We ran transition-state theory on r2SCAN+rVV10 (no better than guessing on published processes) on the initial uptake of MoO2Cl2 after the inhibitor (dimethylamino)trimethylsilane (100 Pa; a full layer wherever it stays) on bare Mo(110) versus bare amorphous HfO2 (precursor at 10 Pa) (remark: this method missed its lab check on sticking probabilities; first steps on ideal surfaces, not a film's selectivity; one patch of a glass that a learned potential made; the limits are for a further step that takes 1 s or no time; this approach missed its lab check on selectivity; uptake on Mo(110) may be too high; uptake on bare HfO2 is rough) and found that its lower limit of log10 of the uptake rate on Mo(110) over that on bare HfO2 (250 °C) is 0.0, its lower limit of log10 of the uptake rate on Mo(110) over that on bare HfO2 (400 °C) is 0.0, its upper limit of log10 of the uptake rate on Mo(110) over that on bare HfO2 (250 °C) is 3.2 and its upper limit of log10 of the uptake rate on Mo(110) over that on bare HfO2 (400 °C) is 6.3. We ran ωB97M-V/SMD//B3LYP-D4 with no outer waters on Cd(OH)4²⁻ (aq) (tetrahedral, singlet) (remark: a structure keeps a stray imaginary mode) and found that its HOMO energy level (E_HOMO) is -9.198 eV, its ε_LUMO (orbital may be diffuse) is 0.818 eV, its gas-to-solution transfer energy (continuum solvent model) is -928.5 kJ mol⁻¹ and its dipole moment in the center-of-mass frame is 5.36 D. We ran HSE06 on interstitial Na in diamond cubic Si (Fd-3m) and found that its nearest-neighbour Na–Si distance, charge state +1 is 2.48 Å. We ran r2SCAN-D4//PBE0-D3(BJ) on the gas-phase reaction GaMe2(NiPr2) → GaMe2(NHiPr) + propene (remark: not checked against measurements) and found that its heat of reaction at 298 K (ΔH, negative if exothermic) is 61.0 kJ mol⁻¹.